First-principles data

Calculations on CrPt2O7 in P63mc, #186 with r²SCAN+rVV10 yield a density of 6.74 g/cm³, an energy above competing phases of 217 meV/atom and a cohesive energy of 4.46 eV/atom. Calculations on B3P3N8 in P-1, #2 (spin-restricted) with HSE06 yield a computed band gap of 5.3 eV. Calculations on Be4Mn4Nb3Sc in Pmm2, #25 with r2SCAN yield a formation energy of -0.1 eV/atom. With r²SCAN+rVV10, we obtain for Zr3PbO2 in Pc, #7 a density of 8.23 g/cm³, an energy above competing phases of 93 meV/atom, a cohesive energy of 6.48 eV/atom and a states at Fermi level of 0.27 per eV per atom. Calculations on In6Nb3Si in Cm, #8 with r2SCAN yield a volume of 22 Å³/atom. With r2SCAN, we obtain for ZnMn2Li (331) in F-43m, #216 a surface energy of 1.3 J/m2. Calculations on PuCuHg in Imma with r2SCAN yield a net magnetic moment of 0.0 μB/atom. Calculations on RhLi2O3 in C2/m, #12 (bands: r2scan, kelvin: 330) with r²SCAN+DMFT on the frontier bands at 330 K yield an instantaneous local moment along one axis by DMFT on the frontier bands of 1 μB.